Simulation summary

Crystal, System, Theory, Remark, Isotropic hyperfine interaction with the indium-115 nucleus [MHz], ¹¹⁵In A-tensor principal value (smallest by absolute value) [MHz], Intermediate-magnitude principal value of the ¹¹⁵In hyperfine tensor [MHz], ¹¹⁵In hyperfine interaction along the principal axis of strongest coupling [MHz]
amorphous InGaZnO4 (cooled at 270 K/ps), "In atom (neighbours O at 2.03, 2.11, 2.14, 2.20 and 2.22 Å; nearest metal In at 3.19 Å; 4.32 Å from the defect) at an O vacancy with one H 3.0 Å away (charge 0; as H on metal; the missing O was bonded to 1 In, 1 Ga and 1 Zn; the metals nearest to the vacant site are Zn at 1.7 Å, In at 2.1 Å, Ga at 2.5 Å, Zn at 3.2 Å and Zn at 3.5 Å)", LAK on r2SCAN geometries, not checked against measurements; a learned potential made the glass; the isotropic part lacks core polarization; this form is never the stable one in HSE06, 53.0, 51.1, 51.4, 56.5
non-crystalline In–Ga–Zn oxide with [In]:[Ga]:[Zn] = 1:2:1, "In atom (neighbours O at 2.08, 2.20, 2.23 and 2.31 Å; nearest metal Ga at 2.91 Å; 1.47 Å from the defect) with the most spin in its sphere at an O vacancy with one H 3.8 Å away (charge 0; as H on metal; the missing O was bonded to 1 In and 2 Ga; the metals nearest to the vacant site are In at 1.5 Å, Ga at 1.8 Å, Zn at 2.3 Å, Ga at 2.8 Å and Zn at 3.7 Å)", HSE06 on r2SCAN geometries, not checked against measurements; a learned potential made the glass; this method's Ga and In couplings were 30 to 70% too small in two measured radicals; the isotropic part lacks core polarization; this form is never the stable one in HSE06, 3242, 3152, 3161, 3412
non-crystalline In–Ga–Zn oxide with [In]:[Ga]:[Zn] = 4:1:1, "In atom (neighbours O at 2.04, 2.06, 2.20, 2.25, 2.43 and 2.45 Å; nearest metal Zn at 2.94 Å; 5.48 Å from the defect) at an O vacancy with one H 4.0 Å away (charge 0; as H on metal; the missing O was bonded to 3 In and 1 Ga; the metals nearest to the vacant site are In at 1.8 Å, In at 1.9 Å, In at 2.5 Å, In at 3.3 Å and In at 3.4 Å)", LAK on r2SCAN geometries, not checked against measurements; a learned potential made the glass; it may ionize in a larger cell; the isotropic part lacks core polarization; this form is never the stable one in HSE06, 44.4, 42.6, 42.9, 47.8
amorphous In-Zn mixed oxide with a molar In-to-Zn ratio of 5:1, "In atom (neighbours O at 2.15, 2.15, 2.18, 2.18 and 2.39 Å; H at 1.96 Å; nearest metal Zn at 2.87 Å; 1.96 Å from the defect) at an O vacancy holding one H (charge 0; as H on metal; the missing O was bonded to 4 In; nearest metals In at 1.8 Å, In at 2.4 Å, In at 2.7 Å, In at 2.7 Å and Zn at 3.4 Å)", LAK on r2SCAN geometries, not checked against measurements; a learned potential made the glass; it may ionize in a larger cell; the isotropic part lacks core polarization; this form is never the stable one in HSE06, 50.6, 44.1, 45.0, 62.8
non-crystalline In–Ga–Zn oxide with [In]:[Ga]:[Zn] = 1:1:2, "In atom (neighbours O at 2.11, 2.12, 2.16 and 2.21 Å; H at 1.92 Å; nearest metal Zn at 2.99 Å; 1.92 Å from the defect) at an O vacancy holding one H (charge 0; as H on metal; the missing O was bonded to 1 In, 1 Ga and 1 Zn; nearest metals In at 2.0 Å, Zn at 2.2 Å, Ga at 2.4 Å, Zn at 3.1 Å and Zn at 3.2 Å)", r2SCAN, not checked against measurements; a learned potential made the glass; it may ionize in a larger cell; this method's Ga and In couplings were 30 to 70% too small in two measured radicals; the isotropic part lacks core polarization; this form is never the stable one in HSE06, 1630, 1598, 1600, 1693